Ba2Cd2Au4ZnAg (C222) | DFT-PBEsol | B<sub>0</sub>: 64 GPa
K2LiYI6 (R3) | PET-MAD-S 1.6 (machine-learned potential) | B<sub>0</sub>: 14 GPa
Ba<sub>2</sub>RhTaO<sub>6</sub> (#225) | PET-OMAD-S (machine-learned potential) | B<sub>0</sub>: 176 GPa
InNbCu<sub>4</sub> (#216) | PET-OMat-S (machine-learned potential) | B<sub>0</sub>: 129 GPa
Ca<sub>5</sub>Se<sub>4</sub>Te (#87) | WC | B<sub>0</sub>: 50 GPa
Ir<sub>2</sub>PtZn<sub>4</sub> (#65) | DFT-PBEsol | B<sub>0</sub>: 183 GPa
Cs<sub>2</sub>Cu<sub>2</sub>SSe (#38) | MACE-MPA-0+D3(BJ) (machine-learned potential) | B<sub>0</sub>: 19 GPa
NiAgCu<sub>3</sub>Al<sub>2</sub> (#8) | DFT-PBEsol | B<sub>0</sub>: 148 GPa
KSr<sub>2</sub>SbO (#123) | MACE-MPA-0 (machine-learned potential) | B<sub>0</sub>: 44 GPa
BaSr5SO3Te2 (Cm) | DFT-PBEsol | B<sub>0</sub>: 50 GPa
SnPt3Se8 (C2/m) | rVV10 | B<sub>0</sub>: 48 GPa
La3SnO (Pm-3m) | DFT-HSE06 | B<sub>0</sub>: 74 GPa
MgZn3Te2SSe (Amm2) | DFT-HSE06 | B<sub>0</sub>: 53 GPa
Sc<sub>2</sub>AsO<sub>2</sub> (#139) | DFT-HSE06 | B<sub>0</sub>: 97 GPa
MgAlIn<sub>2</sub> (#119) | DFT-HSE06 | B<sub>0</sub>: 47 GPa
LiCdInSe<sub>3</sub> (#8) | DFT-PBEsol | B<sub>0</sub>: 37 GPa
WRuNi<sub>2</sub> (#123) | PET-OMat-S (machine-learned potential) | B<sub>0</sub>: 248 GPa
In<sub>5</sub>Al<sub>3</sub>P<sub>8</sub> (#8) | GFN1-xTB (tight binding) | B<sub>0</sub>: 69 GPa
ZnIn<sub>3</sub>AsTe<sub>4</sub> (#1) | DFT-HSE06 | B<sub>0</sub>: 29 GPa
Ta<sub>2</sub>W<sub>3</sub>CN<sub>4</sub> (#187) | DFT-PBEsol | B<sub>0</sub>: 372 GPa
GaAl<sub>3</sub>N<sub>3</sub>P (#38) | PET-OMat-S (machine-learned potential) | B<sub>0</sub>: 138 GPa
TaCo<sub>2</sub>Al (#123) | PET-OMat-S (machine-learned potential) | B<sub>0</sub>: 191 GPa
CsYIn<sub>2</sub>Br<sub>6</sub> (#146) | PET-OMat-S (machine-learned potential) | B<sub>0</sub>: 11 GPa
Hf<sub>3</sub>TaP<sub>4</sub> (#156) | DFT-PBEsol | B<sub>0</sub>: 165 GPa